Computed values

- α-cristobalite SiO2(101) surface with 4.9 single silanol groups per nm², C atom (in C3H9ClSbSiTe; bonded to 3 H and Si; one of 3 alike) of the adsorbed product of the step O-SbCl2* + Te(SiMe3)2 → O-SbCl(Te(SiMe3))* + SiMe3Cl (earlier: SbCl3 binds at O-H and loses Cl as HCl), at a coverage of 0.61/nm²: r2SCAN ΔSCF on r2SCAN+rVV10 geometries (remark: not checked against measurements; the product may have lower forms; less sure, as electrons probably drifted into a level that the hole pulls down) core-level C 1s binding-energy shift (relative to C bonded to 3 H and Si in gaseous Te(SiMe3)2) -0.33 eV, final-state (screening) part of the C 1s shift (relative to C bonded to 3 H and Si in gaseous Te(SiMe3)2) -0.51 eV